{"formula": "Y3MgIr2PtZn2", "sg": "Amm2", "xc": "r2SCAN", "ρλ product along the least favorable axis [×10⁻¹⁶ Ω m²]": 23.4}
{"formula": "NiAs-type PtPb", "xc": "r2SCAN", "ρλ product along the least favorable axis [×10⁻¹⁶ Ω m²]": 15.6}
{"formula": "Ni15AlSb4", "sg": "P4/mmm", "xc": "r2SCAN", "mean atoms-in-molecules (AIM) charge on Ni [e]": -0.22, "mean atoms-in-molecules (AIM) charge on Al [e]": 1.94, "mean atoms-in-molecules (AIM) charge on Sb [e]": 0.33}
{"formula": "C17H9ClO3", "sg": "P-1, no. 2", "xc": "r2SCAN+rVV10", "V/N [Å³/atom]": 10.7}
{"formula": "Sc11Ir4", "sg": "Fm-3m", "xc": "r2SCAN", "plasma frequency ωp [eV]": 1.54, "vF,rms [×10⁵ m/s]": 1.46, "electrical resistivity times electron MFP [×10⁻¹⁶ Ω m²]": 33.3}
{"formula": "Tl2Ni(CN)4", "sg": "P2_1/c, no. 14", "xc": "r2SCAN", "electron effective mass for density of states calculations [mₑ]": 3.4, "effective density of states in the conduction band at 300 K [cm^-3]": 1.6e+20, "splitting between the lowest and second-lowest conduction bands [eV]": 0.00, "mh [mₑ]": 4.1, "m*_DOS,h [mₑ]": 4.0, "hole effective density of states (Nv) at 300 K [cm^-3]": 2e+20}
{"formula": "AgIrS2", "sg": "R-3m, no. 166", "xc": "r2SCAN", "mean atoms-in-molecules (AIM) charge on Ag [e]": 0.30, "mean atoms-in-molecules (AIM) charge on Ir [e]": 0.62, "mean atoms-in-molecules (AIM) charge on S [e]": -0.46}
{"formula": "Ti4Ir2Pt3", "sg": "C2/m", "xc": "r2SCAN", "saturation magnetisation μ_0M_s [T]": 0.12, "spin polarization P at the Fermi energy [%]": 27}